First-principles data

Q: What does optPBE-vdW give for Hf3Pd (space group P4/mmm)?
A: The lowest zone-center optical phonon frequency (negative if imaginary) is 89.37 1/cm.

Task: estimate the PBEsol result for HfPd2Si2 (space group I4/mmm).
Answer: lowest zone-center optical phonon frequency (negative if imaginary) 52.21 1/cm

Task: estimate the GFN1-xTB (tight binding) result for In3BN4 (space group P-43m).
Answer: lowest zone-center optical phonon frequency (negative if imaginary) 100.2 1/cm

Task: estimate the LDA result for ordered Sn0.5Ge0.5 (space group C2/m) (at 2 GPa).
Answer: lowest zone-center optical phonon frequency (negative if imaginary) 42.86 1/cm

Q: What does SOGGA give for SnZrCl6 (space group R-3) (+1.6% uniaxial strain along [0001])?
A: The lowest zone-center optical phonon frequency (negative if imaginary) is 52.02 1/cm.

Task: estimate the r2SCAN result for Be2CuAlTe4 (space group I-42m) (at 4.5 GPa).
Answer: lowest zone-center optical phonon frequency (negative if imaginary) 76.63 1/cm, orientationally averaged electronic relative permittivity εr,∞ 7.744 and zero-frequency electronic refractive index (directional average) 2.783

Q: What does r2SCAN+D3(BJ) give for AsFCl2 (space group Cm) (at 1.5 GPa) (remark: doubtful: it relaxed to a cell whose proportions differ from the given one's by over 8%)?
A: The lowest zone-center optical phonon frequency (negative if imaginary) is 76.31 1/cm.

Task: estimate the LDA result for Mg7In (space group Fm-3m).
Answer: lowest zone-center optical phonon frequency (negative if imaginary) 92.06 1/cm

Q: What does PBEsol give for CaGa2Sb2O7 (space group R32)?
A: The lowest zone-center optical phonon frequency (negative if imaginary) is -48.59 1/cm, the orientationally averaged electronic relative permittivity εr,∞ is 3.921, the zero-frequency electronic refractive index (directional average) is 1.980 and the refractive index difference ne − no is -0.171.

Task: estimate the PBEsol result for ordered CdSn0.5Ge0.5N2 (space group I-4).
Answer: lowest zone-center optical phonon frequency (negative if imaginary) 105.7 1/cm

Task: estimate the r2SCAN result for MgGeTeO6 (space group P312).
Answer: lowest zone-center optical phonon frequency (negative if imaginary) 155.5 1/cm, orientationally averaged electronic relative permittivity εr,∞ 3.464, zero-frequency electronic refractive index (directional average) 1.861 and refractive index difference ne − no -0.192

Task: estimate the PBEsol result for Al3NP2 (space group P-4m2).
Answer: lowest zone-center optical phonon frequency (negative if imaginary) 91.48 1/cm, average lattice thermal conductivity at 300 K 26.25 W/m-K, lattice thermal conductivity perpendicular to the c axis at 300 K 30.85 W/m-K, κph ∥ c at 300 K 17.04 W/m-K and mean κ_lat of the monoisotopic crystal at T = 300 K 26.25 W/m-K

Q: What does PBEsol give for Zr2CSn (space group R-3m)?
A: The lowest zone-center optical phonon frequency (negative if imaginary) is 90.03 1/cm, the ab-plane electron-phonon resistivity at 300 K is 20.81 μΩ·cm, the c-axis resistivity due to electron-phonon scattering at 300 K is 53.88 μΩ·cm, the electron-phonon mass enhancement parameter λ is 0.526 and the conduction-electron mean free path at 300 K is 5.525 nm.

Task: estimate the r2SCAN result for Sn2PbSi (space group C2).
Answer: lowest zone-center optical phonon frequency (negative if imaginary) 32.23 1/cm

Q: What does EAM (force field) give for Mg2Pb3 (space group R-3m) (remark: doubtful: it relaxed to a cell whose proportions differ from the given one's by over 8%)?
A: The lowest zone-center optical phonon frequency (negative if imaginary) is 24.73 1/cm.

Q: What does r2SCAN+D3(BJ) give for orthorhombic SiS2 (space group Ibam) (+3% uniaxial strain along [100])?
A: The lowest zone-center optical phonon frequency (negative if imaginary) is 74.91 1/cm.

Task: estimate the PBEsol result for MgTaCo2 (space group P4/mmm) (-0.8% biaxial strain in the (001) plane).
Answer: lowest zone-center optical phonon frequency (negative if imaginary) 149.1 1/cm

Q: What does r2SCAN give for BaMgCu2P2 (space group P-3m1) (+1% biaxial strain in the (11-20) plane) (remark: doubtful)?
A: The lowest zone-center optical phonon frequency (negative if imaginary) is 84.21 1/cm.

Task: estimate the r2SCAN result for CsCdYF6 (space group P312) (on the lattice of RbCdYF6).
Answer: lowest zone-center optical phonon frequency (negative if imaginary) 26.12 1/cm, orientationally averaged electronic relative permittivity εr,∞ 2.078, zero-frequency electronic refractive index (directional average) 1.442 and refractive index difference ne − no -0.044

Task: estimate the PBEsol result for Rb2SCl6 (space group Fm-3m) (+0.5% uniaxial strain along [111]).
Answer: lowest zone-center optical phonon frequency (negative if imaginary) 52.80 1/cm, orientationally averaged electronic relative permittivity εr,∞ 3.724, zero-frequency electronic refractive index (directional average) 1.930 and refractive index difference ne − no -0.006

Task: estimate the MACE-MPA-0 (machine-learned potential) result for Au2Pt (space group Immm) (on the lattice of Rh2Pt).
Answer: lowest zone-center optical phonon frequency (negative if imaginary) 112.7 1/cm

Task: estimate the r2SCAN result for Mg3Cu2In (space group P4/mmm) (+1.5% biaxial strain in the (001) plane, other dimensions held).
Answer: lowest zone-center optical phonon frequency (negative if imaginary) 56.96 1/cm

Task: estimate the PBEsol result for SiO2 (space group I41/amd) (on the lattice of GeO2) (remark: doubtful: two programs disagree under PBEsol).
Answer: lowest zone-center optical phonon frequency (negative if imaginary) 200.6 1/cm

Task: estimate the rVV10 result for Hf2ZrSSe5 (space group Cm).
Answer: lowest zone-center optical phonon frequency (negative if imaginary) 51.46 1/cm

Task: estimate the PBEsol result for CdSm2Y (space group P4mm).
Answer: lowest zone-center optical phonon frequency (negative if imaginary) 66.55 1/cm

Q: What does PBEsol give for Na2Te (space group P4/nmm)?
A: The lowest zone-center optical phonon frequency (negative if imaginary) is 57.27 1/cm.

Task: estimate the PBEsol result for Mg2LaTaO6 (space group R-3).
Answer: lowest zone-center optical phonon frequency (negative if imaginary) 74.16 1/cm, orientationally averaged electronic relative permittivity εr,∞ 4.347, zero-frequency electronic refractive index (directional average) 2.085 and refractive index difference ne − no 0.055

Q: What does PBEsol give for Cd5STe4 (space group R3m)?
A: The lowest zone-center optical phonon frequency (negative if imaginary) is 20.95 1/cm, the average lattice thermal conductivity at 300 K is 3.526 W/m-K, the lattice thermal conductivity perpendicular to the c axis at 300 K is 3.611 W/m-K and the mean κ_lat of the monoisotopic crystal at T = 300 K is 3.567 W/m-K.

Q: What does r2SCAN give for M'-type YTaO4 (-1% biaxial strain in the (010) plane)?
A: The lowest zone-center optical phonon frequency (negative if imaginary) is 121.3 1/cm, the orientationally averaged electronic relative permittivity εr,∞ is 4.301 and the zero-frequency electronic refractive index (directional average) is 2.074.

Task: estimate the MACE-MPA-0 (machine-learned potential) result for KLi4NBr2 (space group R-3m).
Answer: lowest zone-center optical phonon frequency (negative if imaginary) 72.13 1/cm

Task: estimate the PBEsol result for Ba2Zn2PSbF2 (space group P4mm) (remark: doubtful).
Answer: lowest zone-center optical phonon frequency (negative if imaginary) 57.19 1/cm

Q: What does PET-MAD-S 1.6 (machine-learned potential) give for ordered Hg0.5Zn0.5S (space group Pna21) (+1% biaxial strain in the (001) plane)?
A: The lowest zone-center optical phonon frequency (negative if imaginary) is 27.26 1/cm.